Simulation summary

When Y2Ni2Te (space group P-6m2) ((0001)-plane biaxial strain: +2%, cell clamped out of plane) is calculated with v2-sregTM, the density of states within about 0.2 eV of the Fermi level is 1.166 states/eV per atom.